Relaxed structures from a DFT study of these cases:
- a layer of atomic O on the Pd(111) surface; 15.1 O atoms/nm²
- subsurface interstitial O under the Pd(111) surface
- inward diffusion of O at the Pd(111) surface
- outward diffusion of O at the Pd(111) surface
- the transition state for diffusion of O into the Pd(111) surface

They can include metastable forms, forms that only their symmetry keeps from distorting, and reference structures, such as a clean host or a free molecule. Many lattices were held, and may come from another functional. Learned potentials proposed many of the starting structures, and made any amorphous part.

A slab (9 O and 54 Pd atoms), relaxed in rev-vdW-DF2 with the first 18 atoms held:
63
Lattice="8.2915 0 0 -4.1457 7.1806 0 0 0 24.8" pbc="T T F"
Pd 0 1.596 5.5
Pd 2.764 1.596 5.5
Pd 5.528 1.596 5.5
Pd -1.382 3.989 5.5
Pd 1.382 3.989 5.5
Pd 4.146 3.989 5.5
Pd -2.764 6.383 5.5
Pd 0 6.383 5.5
Pd 2.764 6.383 5.5
Pd 1.382 0.798 7.757
Pd 4.146 0.798 7.757
Pd 6.91 0.798 7.757
Pd 0 3.191 7.757
Pd 2.764 3.191 7.757
Pd 5.528 3.191 7.757
Pd -1.382 5.585 7.757
Pd 1.382 5.585 7.757
Pd 4.146 5.585 7.757
Pd 0 0 10.006
Pd 2.764 0 10.006
Pd 5.527 0 10.006
Pd -1.382 2.393 10.006
Pd 1.382 2.393 10.006
Pd 4.146 2.393 10.006
Pd -2.764 4.787 10.006
Pd 0 4.787 10.006
Pd 2.764 4.787 10.006
Pd 0.002 1.595 12.27
Pd 2.765 1.595 12.27
Pd 5.529 1.595 12.27
Pd -1.38 3.988 12.27
Pd 1.383 3.988 12.27
Pd 4.147 3.988 12.27
Pd -2.762 6.382 12.27
Pd 0.002 6.382 12.27
Pd 2.765 6.382 12.27
Pd 1.385 0.797 14.54
Pd 4.149 0.797 14.54
Pd 6.912 0.797 14.54
Pd 0.003 3.191 14.54
Pd 2.767 3.191 14.54
Pd 5.531 3.19 14.54
Pd -1.379 5.584 14.54
Pd 1.385 5.584 14.54
Pd 4.149 5.584 14.54
Pd 0.003 0.002 16.758
Pd 2.767 0.002 16.758
Pd 5.531 0.002 16.758
Pd -1.379 2.395 16.758
Pd 1.385 2.395 16.758
Pd 4.149 2.395 16.758
Pd -2.761 4.789 16.758
Pd 0.003 4.789 16.758
Pd 2.767 4.789 16.758
O 0.003 1.597 17.957
O 2.766 1.597 17.957
O 5.53 1.597 17.957
O -1.379 3.991 17.957
O 1.385 3.991 17.957
O 4.148 3.991 17.957
O -2.761 6.384 17.957
O 0.003 6.384 17.957
O 2.766 6.384 17.957

A slab (9 O and 54 Pd atoms), relaxed in rev-vdW-DF2 with the first 18 atoms held:
63
Lattice="8.2915 0 0 -4.1457 7.1806 0 0 0 24.8" pbc="T T F"
Pd 0 1.596 5.5
Pd 2.764 1.596 5.5
Pd 5.528 1.596 5.5
Pd -1.382 3.989 5.5
Pd 1.382 3.989 5.5
Pd 4.146 3.989 5.5
Pd -2.764 6.383 5.5
Pd 0 6.383 5.5
Pd 2.764 6.383 5.5
Pd 1.382 0.798 7.757
Pd 4.146 0.798 7.757
Pd 6.91 0.798 7.757
Pd 0 3.191 7.757
Pd 2.764 3.191 7.757
Pd 5.528 3.191 7.757
Pd -1.382 5.585 7.757
Pd 1.382 5.585 7.757
Pd 4.146 5.585 7.757
Pd 2.766 0.005 10.007
Pd -1.371 2.384 9.991
Pd 1.386 2.391 10.013
Pd 4.148 2.399 10.012
Pd -2.766 4.791 9.999
Pd 0.011 4.79 9.984
Pd 2.775 4.788 10.017
Pd -4.142 7.174 10.018
Pd 1.39 7.177 10
Pd 5.542 1.599 12.238
Pd -1.384 3.983 12.189
Pd 0.011 6.378 12.246
Pd 0.011 1.573 12.281
Pd 2.779 1.613 12.293
Pd 1.417 4.017 12.257
Pd 4.143 4.004 12.303
Pd -2.758 6.372 12.28
Pd 2.764 6.393 12.303
Pd 0.044 3.17 14.357
Pd 1.354 0.792 14.509
Pd 4.084 0.812 14.486
Pd 5.502 3.212 14.509
Pd -1.449 5.577 14.465
Pd 6.933 0.862 14.61
Pd 2.763 3.211 14.646
Pd 1.394 5.557 14.639
Pd 4.09 5.608 14.624
O 5.458 0.078 15.737
O -0.337 4.531 15.861
O 1.838 0.48 16.469
Pd 4.376 2.345 16.789
Pd -0.976 2.768 16.785
Pd 5.501 4.764 16.78
Pd 2.796 4.754 17.032
Pd 1.656 2.299 17.171
Pd -3.975 7.023 17.361
O 7.228 1.429 18.15
O 1.538 3.857 18.301
Pd 2.927 0.023 18.365
Pd -0.241 4.619 18.436
O -2.074 5.403 18.526
O 3.008 6.124 18.48
Pd 5.697 0.271 18.631
O 4.169 1.587 18.6
O 0.17 6.327 19.513

A slab (9 O and 54 Pd atoms), relaxed in rev-vdW-DF2 with the first 18 atoms held:
63
Lattice="8.2915 0 0 -4.1457 7.1806 0 0 0 24.8" pbc="T T F"
Pd 0 1.596 5.5
Pd 2.764 1.596 5.5
Pd 5.528 1.596 5.5
Pd -1.382 3.989 5.5
Pd 1.382 3.989 5.5
Pd 4.146 3.989 5.5
Pd -2.764 6.383 5.5
Pd 0 6.383 5.5
Pd 2.764 6.383 5.5
Pd 1.382 0.798 7.757
Pd 4.146 0.798 7.757
Pd 6.91 0.798 7.757
Pd 0 3.191 7.757
Pd 2.764 3.191 7.757
Pd 5.528 3.191 7.757
Pd -1.382 5.585 7.757
Pd 1.382 5.585 7.757
Pd 4.146 5.585 7.757
Pd 0.002 0 10.014
Pd 2.765 0 10.008
Pd 5.527 0.001 10.013
Pd -1.381 2.395 9.999
Pd 1.382 2.395 9.997
Pd 4.144 2.397 9.999
Pd -2.762 4.791 9.998
Pd 0.002 4.791 10.001
Pd 2.764 4.792 9.998
Pd 0.007 1.607 12.261
Pd 2.767 1.605 12.258
Pd 5.531 1.607 12.258
Pd -1.375 4.001 12.258
Pd 1.387 4.004 12.256
Pd 4.15 4.008 12.252
Pd -2.761 6.381 12.282
Pd 0.002 6.389 12.284
Pd 2.768 6.398 12.283
Pd 1.397 0.784 14.527
Pd 4.155 0.823 14.529
Pd 6.933 0.844 14.542
Pd 0.003 3.244 14.527
Pd 2.773 3.223 14.51
Pd 5.539 3.25 14.511
Pd -1.371 5.549 14.572
Pd 1.382 5.564 14.557
Pd 4.156 5.559 14.577
Pd 1.368 2.37 16.633
Pd -1.395 2.54 16.724
Pd 4.194 2.475 16.692
Pd 1.347 7.078 16.678
Pd -1.353 6.899 16.772
Pd 4.152 7.006 16.762
Pd 2.744 4.774 16.942
O 2.782 1.445 17.705
O -0.014 1.552 17.738
O 5.526 1.524 17.79
O 1.543 3.603 18.181
O 4.049 3.819 18.203
O 1.768 6.06 18.303
Pd 0.167 4.895 18.375
Pd -2.794 5.028 18.439
O -1.372 3.678 18.452
O 4.312 6.468 18.635
O -1.228 6.234 18.684

A slab (9 O and 54 Pd atoms), relaxed in rev-vdW-DF2 with the first 18 atoms held:
63
Lattice="8.2915 0 0 -4.1457 7.1806 0 0 0 24.8" pbc="T T F"
Pd 0 1.596 5.5
Pd 2.764 1.596 5.5
Pd 5.528 1.596 5.5
Pd -1.382 3.989 5.5
Pd 1.382 3.989 5.5
Pd 4.146 3.989 5.5
Pd -2.764 6.383 5.5
Pd 0 6.383 5.5
Pd 2.764 6.383 5.5
Pd 1.382 0.798 7.757
Pd 4.146 0.798 7.757
Pd 6.91 0.798 7.757
Pd 0 3.191 7.757
Pd 2.764 3.191 7.757
Pd 5.528 3.191 7.757
Pd -1.382 5.585 7.757
Pd 1.382 5.585 7.757
Pd 4.146 5.585 7.757
Pd 2.759 0 10.018
Pd -1.376 2.388 9.991
Pd 1.379 2.39 10.018
Pd 4.136 2.388 9.987
Pd -2.766 4.796 9.991
Pd 0.007 4.792 10.006
Pd 2.751 4.793 10.003
Pd 1.381 7.167 10.003
Pd 4.141 7.178 10.021
Pd 5.526 1.556 12.199
Pd -1.353 4.006 12.207
Pd 4.11 4.009 12.199
Pd -0.006 1.598 12.299
Pd 2.764 1.596 12.284
Pd 1.374 3.99 12.298
Pd -2.766 6.377 12.3
Pd -0.004 6.377 12.297
Pd 2.759 6.381 12.307
Pd 5.525 3.191 14.234
Pd 1.387 0.801 14.565
Pd 4.143 0.805 14.563
Pd 6.922 0.802 14.599
Pd 0.004 3.176 14.61
Pd 2.768 3.185 14.563
Pd -1.393 5.596 14.61
Pd 1.381 5.585 14.605
Pd 4.155 5.594 14.599
O 5.511 3.182 16.163
Pd -0.012 4.78 16.817
Pd 2.79 4.857 16.843
Pd 1.455 7.168 16.843
Pd 2.757 0.033 16.87
Pd 1.408 2.37 16.871
Pd 4.111 7.16 16.922
Pd -1.288 2.333 17.117
Pd -2.769 4.899 17.118
Pd 4.062 2.345 17.183
O 1.407 4.052 17.99
O 0.067 6.373 17.99
O 5.609 1.402 18.221
O 0.043 1.502 18.171
O 2.682 1.548 18.191
O -1.284 4.045 18.191
O 4.018 4.156 18.221
O -2.824 6.467 18.172

A slab (9 O and 54 Pd atoms), relaxed in rev-vdW-DF2 with the first 18 atoms held:
63
Lattice="8.2915 0 0 -4.1457 7.1806 0 0 0 24.8" pbc="T T F"
Pd 0 1.596 5.5
Pd 2.764 1.596 5.5
Pd 5.528 1.596 5.5
Pd -1.382 3.989 5.5
Pd 1.382 3.989 5.5
Pd 4.146 3.989 5.5
Pd -2.764 6.383 5.5
Pd 0 6.383 5.5
Pd 2.764 6.383 5.5
Pd 1.382 0.798 7.757
Pd 4.146 0.798 7.757
Pd 6.91 0.798 7.757
Pd 0 3.191 7.757
Pd 2.764 3.191 7.757
Pd 5.528 3.191 7.757
Pd -1.382 5.585 7.757
Pd 1.382 5.585 7.757
Pd 4.146 5.585 7.757
Pd -0.001 0.004 10.013
Pd 5.529 0.004 10.013
Pd -1.382 2.399 10.014
Pd 1.377 2.395 9.992
Pd 4.15 2.395 9.992
Pd -2.756 4.795 10.008
Pd -0.008 4.795 10.008
Pd 2.764 4.796 9.994
Pd -1.382 7.177 10.008
Pd 2.764 1.596 12.223
Pd 1.358 4.002 12.225
Pd 4.17 4.002 12.225
Pd -0.002 1.603 12.281
Pd 5.529 1.603 12.282
Pd -1.382 4.005 12.304
Pd -2.755 6.393 12.29
Pd -0.009 6.393 12.29
Pd 2.764 6.377 12.28
Pd 2.764 3.2 14.341
Pd 6.909 0.772 14.548
Pd 1.377 5.58 14.548
Pd 4.151 5.58 14.548
Pd 1.381 0.837 14.558
Pd 4.147 0.837 14.558
Pd -0.008 3.182 14.581
Pd 5.536 3.182 14.581
Pd -1.382 5.6 14.636
O 2.764 3.505 16.25
Pd 2.763 0.08 16.776
Pd 6.909 2.314 16.82
Pd 0.045 4.745 16.828
Pd 5.482 4.745 16.828
Pd 1.434 7.063 16.779
Pd 4.093 7.064 16.778
Pd 1.331 2.431 17.081
Pd 4.197 2.43 17.081
O -2.783 6.368 17.95
O 0.017 6.368 17.949
O -0.068 1.442 18.025
O 5.595 1.442 18.025
O -1.382 3.911 17.984
Pd 2.764 5.272 18.122
O 2.764 1.516 18.158
O 1.265 4.069 18.358
O 4.263 4.069 18.358

A slab (9 O and 54 Pd atoms), relaxed in rev-vdW-DF2 with the first 18 atoms held:
63
Lattice="8.2915 0 0 -4.1457 7.1806 0 0 0 24.8" pbc="T T F"
Pd 0 1.596 5.5
Pd 2.764 1.596 5.5
Pd 5.528 1.596 5.5
Pd -1.382 3.989 5.5
Pd 1.382 3.989 5.5
Pd 4.146 3.989 5.5
Pd -2.764 6.383 5.5
Pd 0 6.383 5.5
Pd 2.764 6.383 5.5
Pd 1.382 0.798 7.757
Pd 4.146 0.798 7.757
Pd 6.91 0.798 7.757
Pd 0 3.191 7.757
Pd 2.764 3.191 7.757
Pd 5.528 3.191 7.757
Pd -1.382 5.585 7.757
Pd 1.382 5.585 7.757
Pd 4.146 5.585 7.757
Pd 2.769 0.004 9.994
Pd 5.541 0.002 10.013
Pd 8.286 0 10.009
Pd 1.387 2.395 10.008
Pd 4.147 2.394 10.015
Pd 6.91 2.384 10
Pd 0.01 4.786 9.99
Pd 2.766 4.791 10.02
Pd 5.522 4.785 9.988
Pd -1.389 3.967 12.202
Pd -2.779 6.379 12.221
Pd 0.033 6.397 12.229
Pd -0.004 1.586 12.266
Pd 2.764 1.597 12.276
Pd 5.534 1.596 12.292
Pd 1.379 3.999 12.284
Pd 4.146 3.993 12.291
Pd 2.772 6.38 12.323
Pd -1.382 5.576 14.31
Pd 1.383 0.773 14.521
Pd -0.027 3.192 14.501
Pd 4.127 0.809 14.559
Pd 6.9 0.797 14.61
Pd 2.739 3.214 14.559
Pd 5.502 3.198 14.569
Pd 1.379 5.577 14.628
Pd 4.136 5.559 14.639
O -1.173 5.526 16.255
Pd 1.278 2.526 16.695
Pd 4.083 2.432 16.797
Pd -1.408 2.456 16.8
Pd 4.101 7.151 16.827
Pd 1.412 7.161 16.87
Pd 2.724 4.886 17.026
Pd 2.736 0.142 17.07
Pd 5.511 4.751 17.084
Pd 0.242 4.756 17.582
O -0.015 1.621 17.915
O 5.511 1.619 17.97
O 2.626 1.818 17.992
O 4.114 3.968 18.092
O -2.936 6.439 18.169
O -1.383 3.867 18.275
O 0.117 6.616 18.279
O 1.74 4.513 18.686

A slab (9 O and 54 Pd atoms), relaxed in rev-vdW-DF2 with the first 18 atoms held:
63
Lattice="8.2915 0 0 -4.1457 7.1806 0 0 0 24.8" pbc="T T F"
Pd 0 1.596 5.5
Pd 2.764 1.596 5.5
Pd 5.528 1.596 5.5
Pd -1.382 3.989 5.5
Pd 1.382 3.989 5.5
Pd 4.146 3.989 5.5
Pd -2.764 6.383 5.5
Pd 0 6.383 5.5
Pd 2.764 6.383 5.5
Pd 1.382 0.798 7.757
Pd 4.146 0.798 7.757
Pd 6.91 0.798 7.757
Pd 0 3.191 7.757
Pd 2.764 3.191 7.757
Pd 5.528 3.191 7.757
Pd -1.382 5.585 7.757
Pd 1.382 5.585 7.757
Pd 4.146 5.585 7.757
Pd -0.003 0.009 9.992
Pd 2.772 0.004 10.001
Pd 5.517 0.006 10.002
Pd -1.381 2.394 10.021
Pd 1.382 2.394 10.02
Pd 4.146 2.384 10.001
Pd -2.758 4.783 9.992
Pd 0 4.786 10.021
Pd 2.754 4.784 9.992
Pd 4.143 3.952 12.205
Pd -2.733 6.403 12.205
Pd 2.726 6.404 12.206
Pd -0.003 1.595 12.302
Pd 2.758 1.599 12.289
Pd 5.527 1.598 12.295
Pd -1.387 3.992 12.301
Pd 1.381 3.992 12.302
Pd -0.003 6.382 12.295
Pd 4.14 5.587 14.237
Pd 1.37 0.801 14.594
Pd 4.13 0.806 14.555
Pd 6.913 0.804 14.6
Pd 0 3.191 14.59
Pd 2.755 3.2 14.594
Pd 5.542 3.196 14.603
Pd -1.379 5.57 14.603
Pd 1.378 5.578 14.6
O 4.133 5.592 16.163
Pd 4.161 2.4 16.806
Pd 1.441 7.145 16.802
Pd -1.381 7.163 16.806
Pd -1.358 2.399 16.917
Pd 1.358 2.406 16.865
Pd 0.006 4.762 16.916
Pd -2.679 4.737 17.122
Pd 8.218 0.071 17.168
Pd 2.665 4.815 17.167
O 5.546 1.515 18.02
O 2.772 1.59 17.955
O 0.078 6.406 18.02
O -0.039 1.646 18.204
O 4.134 3.902 18.203
O -1.326 3.956 18.192
O 1.318 3.997 18.203
O -2.696 6.435 18.203

A slab (9 O and 54 Pd atoms), relaxed in rev-vdW-DF2 with the first 18 atoms held:
63
Lattice="8.2915 0 0 -4.1457 7.1806 0 0 0 24.8" pbc="T T F"
Pd 0 1.596 5.5
Pd 2.764 1.596 5.5
Pd 5.528 1.596 5.5
Pd -1.382 3.989 5.5
Pd 1.382 3.989 5.5
Pd 4.146 3.989 5.5
Pd -2.764 6.383 5.5
Pd 0 6.383 5.5
Pd 2.764 6.383 5.5
Pd 1.382 0.798 7.757
Pd 4.146 0.798 7.757
Pd 6.91 0.798 7.757
Pd 0 3.191 7.757
Pd 2.764 3.191 7.757
Pd 5.528 3.191 7.757
Pd -1.382 5.585 7.757
Pd 1.382 5.585 7.757
Pd 4.146 5.585 7.757
Pd 0 0.005 10.017
Pd 2.764 0.002 10.012
Pd 5.527 0.006 10.006
Pd -1.381 2.399 10.011
Pd 1.38 2.396 9.993
Pd 4.147 2.397 9.997
Pd -2.758 4.795 10.005
Pd -0.007 4.798 10.004
Pd 2.764 4.798 9.988
Pd 2.765 1.605 12.249
Pd 1.358 4.014 12.22
Pd 4.16 4.005 12.226
Pd 0.001 1.612 12.278
Pd 5.525 1.606 12.28
Pd -1.381 4.01 12.286
Pd -2.757 6.407 12.288
Pd -0.006 6.402 12.29
Pd 2.765 6.389 12.273
Pd 2.739 3.218 14.367
Pd 6.912 0.794 14.541
Pd 5.538 3.203 14.542
Pd 1.367 5.582 14.538
Pd 4.154 5.586 14.537
Pd 1.367 0.846 14.59
Pd 4.139 0.83 14.582
Pd 0.005 3.237 14.567
Pd -1.368 5.602 14.6
O 2.594 3.611 16.275
Pd -1.313 2.378 16.729
Pd 1.373 7.011 16.711
Pd 5.546 4.744 16.76
Pd 4.054 6.993 16.813
Pd -1.303 7.106 16.823
Pd 4.116 2.492 16.911
Pd 1.263 2.423 17.111
O 5.519 1.504 17.77
O -0.142 1.397 17.999
O -2.738 6.33 17.969
O 2.864 1.445 18.073
O -1.449 3.882 18.064
Pd -0.042 5.12 18.236
O 4.312 3.98 18.27
Pd 2.843 5.141 18.416
O 1.34 3.761 18.746
O 1.377 6.379 18.657

A slab (9 O and 54 Pd atoms), relaxed in rev-vdW-DF2 with the first 18 atoms held:
63
Lattice="8.2915 0 0 -4.1457 7.1806 0 0 0 24.8" pbc="T T F"
Pd 0 1.596 5.5
Pd 2.764 1.596 5.5
Pd 5.528 1.596 5.5
Pd -1.382 3.989 5.5
Pd 1.382 3.989 5.5
Pd 4.146 3.989 5.5
Pd -2.764 6.383 5.5
Pd 0 6.383 5.5
Pd 2.764 6.383 5.5
Pd 1.382 0.798 7.757
Pd 4.146 0.798 7.757
Pd 6.91 0.798 7.757
Pd 0 3.191 7.757
Pd 2.764 3.191 7.757
Pd 5.528 3.191 7.757
Pd -1.382 5.585 7.757
Pd 1.382 5.585 7.757
Pd 4.146 5.585 7.757
Pd 2.764 0.009 10.003
Pd 5.547 0.012 9.987
Pd 8.272 0.012 9.987
Pd 1.385 2.397 10.03
Pd 4.143 2.397 10.03
Pd 6.909 2.373 9.99
Pd 0.006 4.785 10.007
Pd 2.764 4.787 10.031
Pd 5.521 4.785 10.007
Pd -1.382 3.804 12.224
Pd -2.924 6.478 12.216
Pd 0.16 6.478 12.217
Pd -0.008 1.597 12.309
Pd 2.763 1.603 12.311
Pd 5.535 1.597 12.309
Pd 1.381 3.992 12.324
Pd 4.146 3.993 12.324
Pd 2.763 6.4 12.308
O -1.382 5.586 13
Pd 1.391 0.808 14.618
Pd 4.135 0.808 14.618
Pd 6.908 0.807 14.623
Pd 2.763 3.196 14.59
Pd 1.382 5.586 14.637
Pd 4.144 5.586 14.637
Pd 0.011 3.208 14.658
Pd 5.515 3.208 14.658
Pd -1.383 5.603 14.967
Pd -1.383 2.409 16.858
Pd 1.403 2.4 16.893
Pd 4.122 2.399 16.893
Pd 2.763 4.851 16.911
Pd 1.434 7.144 16.876
Pd 4.092 7.144 16.876
Pd 2.763 0.024 17.044
Pd 0.033 4.791 17.014
Pd 5.493 4.791 17.013
O -0.047 1.552 18.038
O 5.571 1.552 18.037
O 2.763 1.646 18.126
O -1.383 3.954 18.132
O 1.447 4.031 18.128
O 4.079 4.031 18.128
O -2.891 6.402 18.156
O 0.125 6.402 18.157

A slab (9 O and 54 Pd atoms), relaxed in rev-vdW-DF2 with the first 18 atoms held:
63
Lattice="8.2915 0 0 -4.1457 7.1806 0 0 0 24.8" pbc="T T F"
Pd 0 1.596 5.5
Pd 2.764 1.596 5.5
Pd 5.528 1.596 5.5
Pd -1.382 3.989 5.5
Pd 1.382 3.989 5.5
Pd 4.146 3.989 5.5
Pd -2.764 6.383 5.5
Pd 0 6.383 5.5
Pd 2.764 6.383 5.5
Pd 1.382 0.798 7.757
Pd 4.146 0.798 7.757
Pd 6.91 0.798 7.757
Pd 0 3.191 7.757
Pd 2.764 3.191 7.757
Pd 5.528 3.191 7.757
Pd -1.382 5.585 7.757
Pd 1.382 5.585 7.757
Pd 4.146 5.585 7.757
Pd 2.764 0.001 10.029
Pd -1.381 2.395 9.987
Pd 1.397 2.4 9.996
Pd 4.132 2.4 9.996
Pd 0.012 4.798 10.002
Pd 2.764 4.79 10.025
Pd 5.517 4.798 10.002
Pd 1.38 7.165 9.999
Pd 4.148 7.165 9.999
Pd 0.083 1.548 12.212
Pd 5.447 1.548 12.212
Pd -1.381 4.09 12.226
Pd 2.765 1.593 12.305
Pd 1.384 3.989 12.314
Pd 4.146 3.989 12.314
Pd -2.762 6.382 12.321
Pd 0.001 6.382 12.321
Pd 2.765 6.374 12.317
O -1.381 2.397 13.387
Pd 1.389 0.791 14.621
Pd 4.14 0.791 14.621
Pd 2.765 3.175 14.591
Pd 1.379 5.58 14.621
Pd 4.15 5.58 14.621
Pd 6.91 0.697 14.714
Pd -1.381 5.595 14.656
Pd 0.07 3.225 14.759
Pd 5.459 3.225 14.759
Pd 2.765 0.005 16.916
Pd 1.41 2.382 16.92
Pd 4.119 2.382 16.919
Pd 6.911 2.37 16.914
Pd -2.781 4.819 16.916
Pd 0.018 4.819 16.916
Pd 2.764 4.848 16.864
Pd 1.437 7.131 16.944
Pd 4.093 7.131 16.944
O -0.03 1.542 18.095
O 5.559 1.542 18.094
O 2.765 1.58 18.115
O -1.382 3.992 18.061
O 1.425 4.054 18.075
O 4.103 4.054 18.075
O -2.817 6.383 18.126
O 0.055 6.382 18.126

A slab (9 O and 54 Pd atoms), relaxed in rev-vdW-DF2 with the first 18 atoms held:
63
Lattice="8.2915 0 0 -4.1457 7.1806 0 0 0 24.8" pbc="T T F"
Pd 0 1.596 5.5
Pd 2.764 1.596 5.5
Pd 5.528 1.596 5.5
Pd -1.382 3.989 5.5
Pd 1.382 3.989 5.5
Pd 4.146 3.989 5.5
Pd -2.764 6.383 5.5
Pd 0 6.383 5.5
Pd 2.764 6.383 5.5
Pd 1.382 0.798 7.757
Pd 4.146 0.798 7.757
Pd 6.91 0.798 7.757
Pd 0 3.191 7.757
Pd 2.764 3.191 7.757
Pd 5.528 3.191 7.757
Pd -1.382 5.585 7.757
Pd 1.382 5.585 7.757
Pd 4.146 5.585 7.757
Pd 2.764 0.002 10.029
Pd 1.384 2.392 10.029
Pd 4.144 2.392 10.029
Pd 6.91 2.363 9.962
Pd 0.026 4.802 9.962
Pd 2.764 4.789 10.027
Pd 5.501 4.802 9.962
Pd 1.384 7.179 10.027
Pd 4.144 7.179 10.027
Pd -1.382 3.988 12.034
Pd 0.002 1.596 12.308
Pd 2.764 1.594 12.311
Pd 5.526 1.596 12.308
Pd 1.382 3.986 12.308
Pd 4.146 3.986 12.308
Pd -2.762 6.383 12.308
Pd -0.002 6.383 12.308
Pd 2.764 6.382 12.312
O -1.382 3.987 13.979
Pd 1.399 0.806 14.621
Pd 4.128 0.806 14.621
Pd 6.909 0.792 14.597
Pd 2.764 3.17 14.621
Pd 1.385 5.585 14.597
Pd 4.142 5.585 14.597
Pd 0.192 3.079 14.731
Pd 5.336 3.079 14.733
Pd -1.382 5.805 14.732
Pd 6.91 2.38 16.882
Pd 0.01 4.79 16.881
Pd 5.518 4.79 16.881
Pd 2.764 4.853 16.854
Pd 1.44 7.145 16.854
Pd 4.087 7.145 16.854
Pd 2.763 0.067 16.998
Pd 1.441 2.357 16.999
Pd 4.085 2.357 16.998
O -0.053 1.516 18.07
O 5.58 1.516 18.069
O -1.382 3.987 18.053
O 1.423 4.072 18.07
O 4.105 4.071 18.069
O -2.858 6.373 18.069
O 0.093 6.373 18.069
O 2.763 1.593 18.298

A slab (9 O and 54 Pd atoms), relaxed in rev-vdW-DF2 with the first 18 atoms held:
63
Lattice="8.2915 0 0 -4.1457 7.1806 0 0 0 24.8" pbc="T T F"
Pd 0 1.596 5.5
Pd 2.764 1.596 5.5
Pd 5.528 1.596 5.5
Pd -1.382 3.989 5.5
Pd 1.382 3.989 5.5
Pd 4.146 3.989 5.5
Pd -2.764 6.383 5.5
Pd 0 6.383 5.5
Pd 2.764 6.383 5.5
Pd 1.382 0.798 7.757
Pd 4.146 0.798 7.757
Pd 6.91 0.798 7.757
Pd 0 3.191 7.757
Pd 2.764 3.191 7.757
Pd 5.528 3.191 7.757
Pd -1.382 5.585 7.757
Pd 1.382 5.585 7.757
Pd 4.146 5.585 7.757
Pd -1.361 2.405 9.991
Pd 1.368 2.401 9.988
Pd 4.145 2.399 10.003
Pd -2.764 4.787 10.032
Pd 0 4.763 9.991
Pd 2.767 4.79 10.029
Pd -1.387 7.179 10.003
Pd 1.389 7.177 10.007
Pd 4.144 7.177 10.029
Pd 2.627 1.675 12.221
Pd 5.69 1.692 12.215
Pd -0.002 6.194 12.215
Pd 0.004 1.611 12.304
Pd -1.377 3.986 12.325
Pd 1.37 3.978 12.304
Pd 4.148 3.994 12.315
Pd -2.767 6.378 12.315
Pd 2.763 6.383 12.322
O 4.173 0.782 13.023
Pd 1.375 0.804 14.588
Pd 6.891 0.799 14.641
Pd 2.755 3.193 14.588
Pd 1.371 5.599 14.641
Pd 4.129 5.594 14.59
Pd -0.02 3.202 14.655
Pd 5.493 3.203 14.658
Pd -1.409 5.609 14.657
Pd 4.113 0.816 14.989
Pd 1.397 2.384 16.839
Pd 6.86 2.384 16.866
Pd -0.017 4.833 16.866
Pd 5.474 4.817 16.913
Pd 2.76 4.852 16.854
Pd 4.087 7.15 16.853
Pd 2.72 0.004 17.06
Pd 4.12 2.428 17.06
Pd 1.485 7.12 17.098
O -0.041 1.563 18.011
O -1.397 3.997 18.036
O 1.389 4.04 18.01
O 4.077 4.133 18.144
O -2.924 6.369 18.144
O 2.698 1.633 18.161
O 5.593 1.577 18.175
O 0.048 6.333 18.174

A slab (9 O and 54 Pd atoms), relaxed in rev-vdW-DF2 with the first 18 atoms held:
63
Lattice="8.2915 0 0 -4.1457 7.1806 0 0 0 24.8" pbc="T T F"
Pd 0 1.596 5.5
Pd 2.764 1.596 5.5
Pd 5.528 1.596 5.5
Pd -1.382 3.989 5.5
Pd 1.382 3.989 5.5
Pd 4.146 3.989 5.5
Pd -2.764 6.383 5.5
Pd 0 6.383 5.5
Pd 2.764 6.383 5.5
Pd 1.382 0.798 7.757
Pd 4.146 0.798 7.757
Pd 6.91 0.798 7.757
Pd 0 3.191 7.757
Pd 2.764 3.191 7.757
Pd 5.528 3.191 7.757
Pd -1.382 5.585 7.757
Pd 1.382 5.585 7.757
Pd 4.146 5.585 7.757
Pd 2.768 0.009 10.008
Pd 5.529 0.007 10.009
Pd -1.381 2.392 9.996
Pd 1.389 2.394 10.006
Pd 4.148 2.399 10.016
Pd -2.767 4.791 9.997
Pd 0.008 4.794 9.996
Pd 2.762 4.789 10.004
Pd 4.144 7.176 9.998
Pd 0.008 1.581 12.242
Pd -1.379 4.002 12.207
Pd 2.782 1.609 12.293
Pd 5.538 1.611 12.289
Pd 1.399 4.004 12.272
Pd 4.14 4.012 12.278
Pd -2.759 6.396 12.258
Pd 0.026 6.401 12.269
Pd 2.77 6.395 12.274
Pd -0.011 3.161 14.421
Pd 5.529 3.274 14.517
Pd -1.34 5.624 14.466
Pd 4.166 5.637 14.545
Pd 1.384 0.811 14.572
Pd 4.23 0.799 14.634
Pd 6.927 0.809 14.552
Pd 2.799 3.246 14.63
Pd 1.447 5.609 14.567
O 2.791 1.576 15.735
Pd -0.068 4.558 16.542
Pd 6.646 2.377 16.697
Pd -2.692 4.971 16.738
Pd 0.006 0.059 16.832
Pd 2.878 4.785 16.938
Pd 1.341 7.147 16.954
O 1.407 3.412 17.245
O 0.145 5.867 17.983
O -0.597 1.463 18.113
O -2.723 6.478 18.077
O 6.091 3.643 18.165
Pd 3.185 0.199 18.533
O 5.013 0.98 18.744
Pd 1.079 2.136 18.737
Pd 4.4 2.877 18.747
O 3.508 4.566 18.745
O 2.809 1.97 19.513
